Computed values

With rVV10, we obtain for Al_{Se} in AgSe2NbO7 (Cmcm, no. 63) (sublattice concentration 1/8) an energy of substitution of -3.9 eV. Calculations on the (11-20) surface of IrB (P-6m2) (13.6 Å film) with DFT-PBEsol yield an electronic density of states near the Fermi level (within about 0.2 eV) of 0.439 states/eV per atom.